Simulation summary

compound	symmetry	case	method	remark	result
In6AlGaPtO8	F-43m	-	r2SCAN	-	bulk modulus K 146 GPa
hexagonal YPtSn (10-10) surface	P-62m	12.9 Å thick film	LDA	-	vacuum work function 3.62 eV
wolframite-type ferric vanadate	P2/c	-	PBEsol+U	not the ground state	net magnetization 0.83 μB per atom
tetragonal MgScZr2 (110) surface	P4mm	11.1 Å thick film	HSE06	-	vacuum work function 3.44 eV
orthorhombic VFe2Pd6 (010) surface	Fmmm	11.2 Å thick film	MS0	doubtful	DOS within ~0.2 eV of E_F 0.587 states/eV per atom; spin polarization P close to the Fermi level -45.95 %; highest spin magnetic moment among all atomic sites 3.284 μ_B
trigonal Cr2Mn (10-10) surface	P-3m1	10.2 Å thick film	MACE-MPA-0 (machine-learned potential)	-	surface energy γ 3.30 J m-2
wurtzite GaN	P63mc	Te substituting for Ga, 1 in 18	PBEsol+D3(BJ)	-	net spin magnetic moment per cell 0.926 μ_B; highest spin magnetic moment among all atomic sites 0.190 μ_B
rhombohedral CuAlF6 (11-20) surface	R-3	9.7 Å thick film	HSE06	-	electron affinity χ 9.29 eV
tetragonal TiNb7 (100) surface	I4/mmm	4.6 Å thick film	HSE06	doubtful	DOS within ~0.2 eV of E_F 0.967 states/eV per atom
orthorhombic Be3ZnS2Se2	Cmm2	Br substituting for S, sublattice concentration 1/8	PBEsol	-	computed max. energy gap near E_F 2.376 eV; computed occupied-unoccupied gap 0.000 eV
trigonal ZrNbCN	P3m1	neutral interstitial N, 36-atom host supercell, chemical potentials taken from the elemental phases	rev-vdW-DF2	doubtful: it includes the strain energy of another functional's geometry	E_form 2.76 eV
Li2RaSiS4	I-42m	(100) surface, 6.6 Å film	HSE06	-	computed direct gap E_g,dir 3.732 eV
trigonal GaGeSb	P-3m1	-	r2SCAN	-	DOS within ~0.4 eV of E_F 0.067 states/eV per atom
Cd4ZnSe4S	P1	-	B1WC	doubtful: it includes the strain energy of another functional's geometry	energy of mixing ΔE_mix (reference states: Cd4ZnS5 and Cd4ZnSe5, both in space group I-4) 1.995 meV atom⁻¹
rhombohedral Cr4BiSe8	R-3m	neutral B interstitial defect, 26-atom host supercell, chemical potentials taken from the elemental phases	MACE-MPA-0 (machine-learned potential)	-	E_form 1.21 eV
orthorhombic Ir3Rh2Cu2	Imm2	-	r2SCAN+D3(BJ)	-	DOS within ~0.4 eV of E_F 1.016 states/eV per atom
rhombohedral SnSi4Ge5	R3m	neutral Li interstitial defect, 30-atom host supercell, chemical potentials taken from the elemental phases	vdW-DF3-opt2	doubtful: it includes the strain energy of another functional's geometry	E_form 0.14 eV
monoclinic Rb2Ga2As2O	C2/m	-	PBEsol	-	Hill-averaged shear modulus G_H 21.79 GPa; VRH-averaged elastic modulus E 53.42 GPa; largest normal-mode wavenumber at the simulation cell's Brillouin-zone center 613.8 cm-1; Poisson's ratio ν_H in the Hill approximation 0.226; polycrystalline P-wave velocity 3.615 km s⁻¹; transverse elastic wave velocity in the polycrystal 2.152 km s⁻¹
orthorhombic Ti6Ir5	Cmmm	neutral interstitial Ir, in the iridium-rich limit, using a cell of 33 atoms	r2SCAN	-	E_form -1.62 eV
BaPdGeSi2	I4mm	As substituting for Ge, 1 in 5	PET-OMat-S (machine-learned potential)	-	substitutional energy -0.19 eV
tetragonal Mg4In3Cd	P4/mmm	-	vdW-DF-cx	-	DOS within ~0.4 eV of E_F 0.378 states/eV per atom
Cs5CuO2Te	P4/mmm	neutral O vacancy, 36-atom cell, from the pure elements	HSE06	doubtful: it includes the strain energy of another functional's geometry	E_form 4.24 eV
rhombohedral Rh2Co3 (10-11) surface	R-3m	4.5 Å thick film	PBEsol	-	DOS within ~0.2 eV of E_F 1.514 states/eV per atom; spin polarization P close to the Fermi level -29.74 %; highest spin magnetic moment among all atomic sites 1.921 μ_B
α-magnesium nitride	-	Mn substituting for Mg, sublattice concentration 1/24	PBEsol	-	substitutional energy 1.68 eV